BaSr2Au3O6 [C2/m]
functional: MACE-MPA-0 (machine-learned potential)
Hill-averaged shear modulus GH: 16.02 GPa
polycrystalline Young's modulus (Hill): 43.25 GPa
highest Γ-point phonon frequency of the simulation cell: 603.1 cm^-1
mixing energy relative to BaAuO2 and SrAuO2 in the R-3m structure: 1.457 meV per atom
VRH Poisson's ratio: 0.350
longitudinal sound velocity vl (polycrystalline): 3.280 km s⁻¹

orthorhombic BaPbSr2Hf2S8 [Amm2]
functional: hybrid DFT (HSE06)
average distance from Pb to its 9 nearest neighbors: 3.386 angstrom

orthorhombic Y3RhPd2In2Sn [Amm2], (010) slab, 13.2 Å thick layer
functional: DFT (r2SCAN)
mean nearest-neighbour distance: 2.793 angstrom
film thickness (nucleus to nucleus): 11.45 angstrom
shortest nearest-neighbor distance: 2.683 angstrom

monoclinic Y3Ag3Al8 [C2/m], Ge(Al) (5-fold site), substitution level 1/16
functional: r²SCAN+D3(BJ)
substitutional energy: 0.12 eV

cubic ordered Al0.75Ga0.25As [P-43m]
functional: DFT (r2SCAN)
theoretical electronic band gap: 1.51 eV
experiment: Al0.75Ga0.25As (alloy, F-43m): band gap = 2.0 eV (300 K, indirect, Schottky barrier photoresponse)

orthorhombic Hf2TiMo9 [Immm]
functional: DFT (r2SCAN)
DOS within ~0.4 eV of EF: 0.649 states/eV per atom
Hill-averaged shear modulus GH: 84.15 GPa
polycrystalline Young's modulus (Hill): 223.6 GPa
mixing energy relative to TiMo3 and HfMo3 in the Immm structure: 5.201 meV per atom
VRH Poisson's ratio: 0.329
longitudinal sound velocity vl (polycrystalline): 5.548 km s⁻¹

orthorhombic Al3N2As [Cmc21]
functional: DFT (PBEsol)
E_f: -1.00 eV/atom

FePd2O6, freestanding sheet
functional: DFT (r2SCAN)
cell parameter a: 5.210 angstrom
thickness d from the bottommost to the topmost atom: 1.923 angstrom